Calculated properties

We ran r2SCAN meta-GGA on VWN2(100) (space group Imm2, no. 44) (d_slab = 8.4 Å) and found that its surface formation energy is 2.8 J/m2.
When CsCl-type rubidium iodide(110) (space group Pm-3m, no. 221) (d_slab = 12.3 Å) is calculated with PBE+D4 (remark: doubtful: it includes the strain energy of another functional's geometry), the surface formation energy is 0.2 J/m2.
We ran DFT (PBEsol) on gamma-TaNO(001) (d_slab = 12.8 Å) and found that its surface formation energy is 1.3 J/m2.
We ran DFT-LDA on Zr3Ga2(100) (space group P4/mbm, no. 127) (d_slab = 11.0 Å) (remark: doubtful: it includes the strain energy of another functional's geometry) and found that its surface formation energy is 2.3 J/m2.
We ran PET-OMat-S (machine-learned potential) on Na3Pb2(110) (space group C2/m, no. 12) (d_slab = 10.1 Å) and found that its surface formation energy is 0.2 J/m2.
When 2H-aluminum phosphide(10-10) (d_slab = 16.7 Å) is calculated with DFT-LDA (remark: doubtful: it includes the strain energy of another functional's geometry), the surface formation energy is 1.0 J/m2.
When orthorhombic nickel germanide(010) (d_slab = 6.9 Å) is calculated with WC (remark: doubtful: it includes the strain energy of another functional's geometry), the surface formation energy is 1.8 J/m2.
We ran optB88-vdW on MgYAg(10-10) (space group P-62m, no. 189) (d_slab = 13.1 Å) (remark: doubtful: it includes the strain energy of another functional's geometry) and found that its surface formation energy is 1.4 J/m2.
We ran r2SCAN meta-GGA on Hf2ZrCN(11-20) (space group R3m, no. 160) (d_slab = 9.7 Å) and found that its surface formation energy is 2.7 J/m2.
We ran revPBE on CoPt2Cu(110) (space group Pmmm, no. 47) (d_slab = 8.6 Å) (remark: doubtful: it includes the strain energy of another functional's geometry) and found that its surface formation energy is 1.3 J/m2.
When PdNi2(101) (space group I4/mmm, no. 139) (d_slab = 5.2 Å) is calculated with MEAM (force field), the surface formation energy is 1.8 J/m2.
When MnFe6(001) (space group C2/m, no. 12) (d_slab = 11.3 Å) is calculated with MEAM (force field), the surface formation energy is 2.3 J/m2.